Simulation summary

Q: What does r²SCAN give for rock-salt niobium carbide?
A: The temperature coefficient of resistivity at room temperature is 0.40 % per K, the volume resistivity at 77 K is 3.0 uOhm cm, the 300 K resistivity of a 8 nm line along the most conductive of the three axes is 28 uOhm cm, the current-weighted average electron MFP ⟨ℓ⟩ at room temperature is 3.2 nm, the Drude relaxation time at room temperature is 3.6 fs and the electronic thermal conductivity from the Wiedemann–Franz law at room temperature is 31 W/m-K.

Q: What does r²SCAN give for ScCoC₂ (space group P4/nmm)?
A: The temperature coefficient of resistivity at room temperature is 0.49 % per K, the volume resistivity at 77 K is 0.68 uOhm cm, the 300 K resistivity of a 8 nm line along the most conductive of the three axes is 28 uOhm cm, the current-weighted average electron MFP ⟨ℓ⟩ at room temperature is 30 nm, the Drude relaxation time at room temperature is 54 fs and the electronic thermal conductivity from the Wiedemann–Franz law at room temperature is 64 W/m-K.

Task: estimate the PBEsol + spin-orbit coupling result for LaIrP (space group I4₁md).
Answer: temperature coefficient of resistivity at room temperature 0.35 % per K, volume resistivity at 77 K 24 uOhm cm, 300 K resistivity of a 8 nm line along the most conductive of the three axes 140 uOhm cm, current-weighted average electron MFP ⟨ℓ⟩ at room temperature 1.8 nm, Drude relaxation time at room temperature 4.6 fs and electronic thermal conductivity from the Wiedemann–Franz law at room temperature 5.6 W/m-K

Q: What does r²SCAN give for L12 Cu₃Ag?
A: The temperature coefficient of resistivity at room temperature is 0.36 % per K, the volume resistivity at 77 K is 0.43 uOhm cm, the 300 K resistivity of a 8 nm line along the most conductive of the three axes is 12 uOhm cm, the current-weighted average electron MFP ⟨ℓ⟩ at room temperature is 32 nm, the Drude relaxation time at room temperature is 27 fs and the electronic thermal conductivity from the Wiedemann–Franz law at room temperature is 290 W/m-K.

Q: What does PBEsol + spin-orbit coupling give for δ-AuSn (space group P63/mmc)?
A: The temperature coefficient of resistivity at room temperature is 0.34 % per K, the volume resistivity at 77 K is 2.7 uOhm cm, the 300 K resistivity of a 8 nm line along the most conductive of the three axes is 24 uOhm cm, the current-weighted average electron MFP ⟨ℓ⟩ at room temperature is 9.8 nm, the Drude relaxation time at room temperature is 8.2 fs and the electronic thermal conductivity from the Wiedemann–Franz law at room temperature is 61 W/m-K.

Task: estimate the r²SCAN result for La₅AsTe₄ (space group I4/mmm).
Answer: temperature coefficient of resistivity at room temperature 0.34 % per K, volume resistivity at 77 K 7.0 uOhm cm, 300 K resistivity of a 8 nm line along the most conductive of the three axes 47 uOhm cm, current-weighted average electron MFP ⟨ℓ⟩ at room temperature 6.1 nm, Drude relaxation time at room temperature 9.7 fs and electronic thermal conductivity from the Wiedemann–Franz law at room temperature 22 W/m-K

Task: estimate the PBEsol + spin-orbit coupling result for SnTa₃S₆ (space group P6₃/mcm).
Answer: temperature coefficient of resistivity at room temperature 0.37 % per K, volume resistivity at 77 K 8.4 uOhm cm, 300 K resistivity of a 8 nm line along the most conductive of the three axes 58 uOhm cm, current-weighted average electron MFP ⟨ℓ⟩ at room temperature 6.7 nm, Drude relaxation time at room temperature 16 fs and electronic thermal conductivity from the Wiedemann–Franz law at room temperature 13 W/m-K

Task: estimate the r²SCAN result for Sc₄Se₃S (space group Cmmm).
Answer: temperature coefficient of resistivity at room temperature 0.36 % per K, volume resistivity at 77 K 10 uOhm cm, 300 K resistivity of a 8 nm line along the most conductive of the three axes 61 uOhm cm, current-weighted average electron MFP ⟨ℓ⟩ at room temperature 3.1 nm, Drude relaxation time at room temperature 6.3 fs and electronic thermal conductivity from the Wiedemann–Franz law at room temperature 12 W/m-K

Q: What does r²SCAN give for Sr10Si10O (space group Immm)?
A: The temperature coefficient of resistivity at room temperature is 0.35 % per K, the volume resistivity at 77 K is 83 uOhm cm, the 300 K resistivity of a 8 nm line along the most conductive of the three axes is 220 uOhm cm, the current-weighted average electron MFP ⟨ℓ⟩ at room temperature is 1.8 nm, the Drude relaxation time at room temperature is 4.6 fs and the electronic thermal conductivity from the Wiedemann–Franz law at room temperature is 1.9 W/m-K.

Q: What does r²SCAN give for LaNiGe₂ (space group Cmcm)?
A: The temperature coefficient of resistivity at room temperature is 0.36 % per K, the volume resistivity at 77 K is 4.3 uOhm cm, the 300 K resistivity of a 8 nm line along the most conductive of the three axes is 35 uOhm cm, the current-weighted average electron MFP ⟨ℓ⟩ at room temperature is 6.5 nm, the Drude relaxation time at room temperature is 11 fs and the electronic thermal conductivity from the Wiedemann–Franz law at room temperature is 29 W/m-K.

Task: estimate the r²SCAN result for TbNiGe₃ (space group Cmmm).
Answer: temperature coefficient of resistivity at room temperature 0.35 % per K, volume resistivity at 77 K 5.3 uOhm cm, 300 K resistivity of a 8 nm line along the most conductive of the three axes 36 uOhm cm, current-weighted average electron MFP ⟨ℓ⟩ at room temperature 8.1 nm, Drude relaxation time at room temperature 9.8 fs and electronic thermal conductivity from the Wiedemann–Franz law at room temperature 25 W/m-K

Task: estimate the r²SCAN result for Pd₅Cu₄ (space group I4/mmm).
Answer: temperature coefficient of resistivity at room temperature 0.36 % per K, volume resistivity at 77 K 0.88 uOhm cm, 300 K resistivity of a 8 nm line along the most conductive of the three axes 13 uOhm cm, current-weighted average electron MFP ⟨ℓ⟩ at room temperature 22 nm, Drude relaxation time at room temperature 29 fs and electronic thermal conductivity from the Wiedemann–Franz law at room temperature 140 W/m-K

Task: estimate the r²SCAN result for PrCo₂B₂ (space group I4/mmm).
Answer: temperature coefficient of resistivity at room temperature 0.42 % per K, volume resistivity at 77 K 2.2 uOhm cm, 300 K resistivity of a 8 nm line along the most conductive of the three axes 28 uOhm cm, current-weighted average electron MFP ⟨ℓ⟩ at room temperature 8.3 nm, Drude relaxation time at room temperature 16 fs and electronic thermal conductivity from the Wiedemann–Franz law at room temperature 40 W/m-K

Q: What does r²SCAN give for IrPdB (space group Fdd2)?
A: The temperature coefficient of resistivity at room temperature is 0.37 % per K, the volume resistivity at 77 K is 6.4 uOhm cm, the 300 K resistivity of a 8 nm line along the most conductive of the three axes is 44 uOhm cm, the current-weighted average electron MFP ⟨ℓ⟩ at room temperature is 5.0 nm, the Drude relaxation time at room temperature is 12 fs and the electronic thermal conductivity from the Wiedemann–Franz law at room temperature is 20 W/m-K.

Q: What does r²SCAN give for La₅BiTe₄ (space group I4/mmm)?
A: The temperature coefficient of resistivity at room temperature is 0.34 % per K, the volume resistivity at 77 K is 6.6 uOhm cm, the 300 K resistivity of a 8 nm line along the most conductive of the three axes is 47 uOhm cm, the current-weighted average electron MFP ⟨ℓ⟩ at room temperature is 6.1 nm, the Drude relaxation time at room temperature is 9.0 fs and the electronic thermal conductivity from the Wiedemann–Franz law at room temperature is 24 W/m-K.

Q: What does r²SCAN give for SmRhSn (space group P6̄2m)?
A: The temperature coefficient of resistivity at room temperature is 0.35 % per K, the volume resistivity at 77 K is 15 uOhm cm, the 300 K resistivity of a 8 nm line along the most conductive of the three axes is 61 uOhm cm, the current-weighted average electron MFP ⟨ℓ⟩ at room temperature is 3.4 nm, the Drude relaxation time at room temperature is 6.1 fs and the electronic thermal conductivity from the Wiedemann–Franz law at room temperature is 9.8 W/m-K.